We ran PBEsol ΔSCF on r²SCAN+rVV10 geometries on a surface Hf atom (bonded to 4 O, and to N of the adsorbate; 0.8 Å below the adsorbate-free surface's top heavy atom) beside intact adsorbed HfCp(NMe2)3 on HfO₂(001) (monoclinic, clean surface) (areal coverage of 0.95 per square nanometer) (remark: its lab check passed, but had no case like this; the surface is metastable, as it has a lower form; partly dissociated, with a bond stretched by over 18%; its calibration, in a metal, may not carry over; a bond of the surface opens; less sure, as electrons probably drifted into a level that the hole pulls down; less sure for a transition metal in a compound) and found that its core-level Hf 4f7/2 binding energy (from the vacuum level of the adsorbate-free surface, calibrated to one measured line) is 21.67 eV.